Simulation summary

compound & space group & case & functional & remark & median photon energy hν for optical transitions [eV] \\
\hline
cubic silicon(IV) chloride & I$\bar{4}$3m, no. 217 & at 0.5 GPa & DD-r²SCANH & doubtful: the result may owe much to the strain of another method's geometry & 15.03 \\